{"formula": "cubic carbon", "sg": "Fd-3m", "case": "platinum on a lattice site, charge state +2", "xc": "r2SCAN", "Pt self-force constant (same in all directions) [eV/Å²]": 48.4}
{"formula": "3C-SiC", "sg": "F-43m", "case": "Pt on C's site, neutral", "xc": "PBEsol", "remark": "from a small supercell, whose images affect the defect strongly", "on-site IFC of Pt (softest axis) [eV/Å²]": 19.5, "intermediate principal value of the onsite force-constant tensor Φii of the platinum atom [eV/Å²]": 19.5, "on-site IFC of Pt (stiffest axis) [eV/Å²]": 24.8}
{"formula": "α-Al2O3", "sg": "R-3c", "case": "Pt on Al's site, charge +1", "xc": "PBEsol", "on-site IFC of Pt (softest axis) [eV/Å²]": 48.5, "intermediate principal value of the onsite force-constant tensor Φii of the platinum atom [eV/Å²]": 52.7, "on-site IFC of Pt (stiffest axis) [eV/Å²]": 52.7}